Simulation summary

BaBi5 in Immm
functional: r2SCAN+rVV10
average Bader volume per Ba atom: 28.8 Å^3
average Bader volume per Bi atom: 35.4 Å^3

Ho₄GaSbS₉ in Aea2, 121Sb Mössbauer spectroscopy
functional: r2SCAN
Sb isomer shift relative to InSb: -4.59 mm/s
nuclear quadrupole coupling constant of antimony: 11.16 mm/s
Sb-site V_zz: -25.4 ×10²¹ V/m²
EFG asymmetry parameter η at the Sb site: 0.65

Y₂ScAlO₆ in P2₁/c
functional: r2SCAN
average Bader volume per Y atom: 12.1 Å^3
average Bader volume per Sc atom: 7.9 Å^3
average Bader volume per Al atom: 3.2 Å^3
average Bader volume per O atom: 12.8 Å^3

C₅H₆OS₂ in P2₁/c
functional: r2SCAN+rVV10
G-modulus: 5.3 GPa
modulus of elasticity in tension: 13.8 GPa
Poisson's coefficient ν: 0.31
density: 1.60 g/cm3
hydrostatic bulk modulus: 11.5 GPa
universal elastic anisotropy index: 6.2